First-principles data

compound & system & functional & remark & result \\
\hline
amorphous Ga-Zn-O with Ga:Zn = 2:1 & O atom (bonded to 2 Ga and 1 Zn; 2.05 Å from the defect) at an O vacancy (charge +2; the missing O was bonded to 2 Ga and 1 Zn; nearest metals Ga at 1.8 Å, Zn at 2.3 Å, Ga at 2.4 Å, Ga at 3.1 Å and Ga at 3.1 Å) & LAK on r²SCAN geometries & such values missed their lab check; a learned potential made the glass & ¹⁷O C_Q 5.01 MHz \\
amorphous In-Ga-Zn oxide (In:Ga:Zn = 2:1:1) & O atom (neighbours Ga at 1.82 Å (which has 4 O), In at 2.25 Å (6 O), In at 2.31 Å (6 O), In at 2.39 Å (6 O); 2.19 Å from the defect) at an O vacancy (charge +2; the missing O was bonded to 2 In and 1 Ga; nearest metals In at 2.0 Å, In at 2.3 Å, Ga at 2.5 Å, In at 3.1 Å and In at 3.4 Å) & HSE06 on r²SCAN geometries & such values missed their lab check; a learned potential made the glass; includes a lasting rearrangement of the glass & ¹⁷O C_Q -3.61 MHz; η$_Q$ 0.71 \\
amorphous In-Ga-O with In:Ga = 1:5 & O atom (bonded to 3 Ga; 3.66 Å from the defect) at interstitial H (charge -1; as a hydroxyl; nearest metals Ga at 2.3 Å, Ga at 2.5 Å, Ga at 2.6 Å, Ga at 2.7 Å and Ga at 2.9 Å) & r2SCAN meta-GGA & such values missed their lab check; a learned potential made the glass; metals trap two of the electrons, and in HSE06 such forms are almost never as stable as charge +1; includes a lasting rearrangement of the glass & ¹⁷O C_Q 5.23 MHz; η$_Q$ 0.23 \\
a-InGaZnO (In:Ga:Zn = 3:1:1) & O atom (bonded to 2 In, 1 Ga and 1 Zn at 1.99 to 2.50 Å), defect-free, quenched sample 6 & HSE06 on r²SCAN geometries & such values missed their lab check; a learned potential made the glass & ¹⁷O C_Q -2.30 MHz \\
amorphous InGaZnO$_4$ quenched at 3 K/ps & O atom (bonded to 1 In, 1 Ga and 2 Zn; 2.91 Å from the defect) at an O vacancy (charge +2; the missing O was bonded to 2 In, 1 Ga and 1 Zn; nearest metals Zn at 2.3 Å, Ga at 2.3 Å, In at 2.4 Å, In at 2.4 Å and Zn at 3.7 Å) & r2SCAN meta-GGA & such values missed their lab check; a learned potential made the glass & ¹⁷O C_Q -2.48 MHz; η$_Q$ 0.66 \\
amorphous In-Ga-O with In:Ga = 3:1 & O atom (bonded to 3 In; 3.61 Å from the defect) at an O vacancy (charge 0; the missing O was bonded to 3 In and 1 Ga; nearest metals In at 1.8 Å, In at 2.0 Å, Ga at 2.1 Å, In at 2.7 Å and Ga at 3.7 Å) & r2SCAN meta-GGA & such values missed their lab check; a learned potential made the glass; it may ionize in a larger cell; the sign means little, as η is near 1 & ¹⁷O C_Q -2.73 MHz; η$_Q$ 0.90 \\
amorphous Ga-Zn-O with Ga:Zn = 1:5 & O atom (bonded to 1 Ga and 3 Zn at 1.92 to 2.13 Å), defect-free, quenched sample 5 & r2SCAN meta-GGA & such values missed their lab check; a learned potential made the glass; the sign means little, as η is near 1 & ¹⁷O C_Q -3.91 MHz; η$_Q$ 0.93 \\
amorphous Ga-Zn-O with Ga:Zn = 1:1 & O atom (bonded to 3 Ga; 2.49 Å from the defect) at an O vacancy holding two H (charge 0; as two H on metals; the missing O was bonded to 2 Ga and 1 Zn; nearest metals Ga at 1.7 Å, Ga at 2.0 Å, Zn at 2.4 Å, Zn at 3.0 Å and Zn at 3.3 Å) & HSE06 on r²SCAN geometries & such values missed their lab check; a learned potential made the glass & ¹⁷O C_Q 6.28 MHz \\
amorphous In-Zn-O with In:Zn = 1:3 & O atom (bonded to 1 In and 3 Zn; 3.71 Å from the defect) at interstitial H (charge -1; as a hydroxyl; nearest metals Zn at 2.3 Å, Zn at 2.5 Å, Zn at 2.7 Å, In at 2.7 Å and In at 2.7 Å) & HSE06 on r²SCAN geometries & such values missed their lab check; a learned potential made the glass; it may ionize in a larger cell; metals trap two of the electrons, and in HSE06 such forms are almost never as stable as charge +1 & ¹⁷O C_Q 1.38 MHz \\
amorphous In-Ga-O with In:Ga = 2:1 & O atom (bonded to 2 In and 1 Ga; 3.24 Å from the defect) at two interstitial H from a split H2 (charge 0; as one H on metal and a hydroxyl; the metals nearest to either H are In at 1.8 Å, Ga at 2.6 Å, In at 2.7 Å, In at 2.7 Å and In at 2.8 Å) & HSE06 on r²SCAN geometries & such values missed their lab check; a learned potential made the glass & ¹⁷O C_Q 4.46 MHz \\
amorphous In-Ga-Zn oxide (In:Ga:Zn = 1:2:1) & O atom (bonded to 2 In and 2 Zn; 3.72 Å from the defect) at interstitial H (charge +1; as a hydroxyl; nearest metals Ga at 2.4 Å, Ga at 2.5 Å, In at 2.6 Å, Ga at 2.7 Å and In at 3.0 Å) & LAK on r²SCAN geometries & such values missed their lab check; a learned potential made the glass; the sign means little, as η is near 1 & ¹⁷O C_Q -1.86 MHz \\
a-InGaZnO (In:Ga:Zn = 4:1:1) & O atom (bonded to 3 In and 1 Zn at 2.00 to 2.36 Å), defect-free, quenched sample 6 & HSE06 on r²SCAN geometries & such values missed their lab check; a learned potential made the glass & ¹⁷O C_Q 2.99 MHz \\